Calculated properties

DFT (r2SCAN) gives a neutral vacant Y site in trigonal Y3IrAl3SnGe in No. 143 (periodic cell with 27 atoms) a density of states within about 0.4 eV of the Fermi level of 0.231 states/eV per atom.
DFT (r2SCAN) predicts that Cr-site Mn (14-fold site) in orthorhombic V4MoCr3 intermetallic in No. 47 (substituted fraction x = 1/12) has a density of states within about 0.4 eV of the Fermi level of 0.905 states/eV per atom.
hybrid DFT (HSE06) gives neutral antisite Nb on the Zr sublattice (next to 3 C and 3 N) in rhombohedral Zr4NbCN4 in No. 166 (periodic cell with 30 atoms) a density of states within about 0.4 eV of the Fermi level of 0.276 states/eV per atom.
r2SCAN+SOC predicts that tetragonal Rh2PtSn intermetallic in No. 123 has a density of states within about 0.4 eV of the Fermi level of 0.780 states/eV per atom.